DFT results

compound; symmetry; theory; result
orthorhombic La₂SnN; Cccm; r2SCAN+rVV10; cell volume per atom 28.6 Å3/atom
cubic AlZr₄Se₈; F-43m; r2SCAN; "average volume of aluminum atoms by Bader partitioning 6.9 Å3; average volume of zirconium atoms by Bader partitioning 14.2 Å3; average volume of selenium atoms by Bader partitioning 31.9 Å3"